Crystal & Case & Theory & Remark & ¹⁷O C_Q [MHz] \\
\hline
amorphous InGaZnO4 (cooled at 3 K/ps) & O atom (bonded to 2 In, 1 Ga and 1 Zn at 1.97 to 2.27 Å), defect-free, quenched sample 1 & HSE06 on r2SCAN geometries & such values missed their lab check; a learned potential made the glass & -1.95 \\